crystal; case; functional; remark; ²H QCC (C_Q) [MHz]; quadrupolar asymmetry parameter ηQ
amorphous InGaZnO4 (cooled at 270 K/ps); "H atom (neighbours Ga at 1.70 Å (which has 4 O), In at 1.98 Å (5 O); nearest O at 2.39 and 2.56 Å) at an O vacancy holding two H (charge 0; as two H on metals; the missing O was bonded to 2 In and 2 Ga; nearest metals Ga at 1.8 Å, In at 2.1 Å, Ga at 2.4 Å, In at 2.5 Å and In at 3.6 Å)"; r2SCAN meta-GGA; "such values missed their lab check, which had only other elements; a learned potential made the glass"; 0.071; 0.07